Calculated properties

Task: estimate the r²SCAN+rVV10 result for C20H13BrO2S (space group P-1).
Answer: electron effective mass along an axis tilted 16 degrees from [11−1] 3.6 mₑ, electron effective mass along an axis tilted 10 degrees from [1−10] 7.7 mₑ and electron effective mass along an axis tilted 14 degrees from [101] 11 mₑ